Simulation summary

r2SCAN+rVV10 predicts that scheelite-type TlReO$_4$ has a bulk modulus of 31 GPa. Measurements on TlReO4 (phase not stated) find a bulk modulus of 26 GPa.
GGA-PBE predicts that NaYI2Br2 (space group P2/m, no. 10) has a volume of 54.4 Å³/atom.
r2SCANh predicts that NaAlS$_2$ (space group I$\bar{4}$2d, tetragonal) has a volume of 22.5 Å³/atom.
r²SCAN predicts that CsTaO$_3$ (space group R3m, rhombohedral) has a formation energy of -2.65 eV/atom.
r²SCAN gives Li$_6$MgSiH$_4$ (space group I4/mmm, tetragonal) a density of 1.24 g/cm³ and a cohesive energy of 2.43 eV/atom.
GGA-PBE gives Cs$_5$FeO$_4$ (space group I$\bar{4}$, tetragonal) a density of 3.83 g/cm³, an energy above competing phases of 21 meV/atom, a cohesive energy of 3.30 eV/atom and a states at Fermi level of 0.15 per eV per atom.
r2SCAN+rVV10 gives Cs2CuInBr6 (space group R-3m) a magnetic moment of 0.00 μB/atom.
r²SCAN gives La$_2$CuRuO$_6$ (space group P2$_1$/c, monoclinic) a density of 7.20 g/cm³, an energy above competing phases of 18 meV/atom, a cohesive energy of 5.91 eV/atom and a states at Fermi level of 0.11 per eV per atom.
r2SCAN+rVV10 gives K$_2$Ti$_6$O$_{12}$S (space group C2/m, monoclinic) a bulk modulus of 107 GPa.
r²SCAN predicts that AgNi$_2$Cl$_7$ (space group P2/c, monoclinic) has a formation energy of -0.74 eV/atom.
r²SCAN gives FeONBr$_3$ (space group Cc, monoclinic) a volume of 25.0 Å³/atom.
r²SCAN predicts that Mg$_2$SbN$_3$ (space group P4$_2$/mnm, tetragonal) has a magnetic moment of 0.00 μB/atom.
r²SCAN predicts that LuAlO$_3$ (space group P6$_3$/mmc, hexagonal) has a formation energy of -3.53 eV/atom.
r2SCAN+rVV10 predicts that LiEuH$_3$ (space group Pm$\bar{3}$m, cubic) has a magnetic moment of 1.40 μB/atom.
r²SCAN gives NbFeBe$_4$ (space group P$\bar{6}$m2, hexagonal) a formation energy of -0.10 eV/atom.
r2SCAN+rVV10 gives Si$_9$O$_{16}$(OH)$_4$ (space group C2, monoclinic) a magnetic moment of 0.00 μB/atom.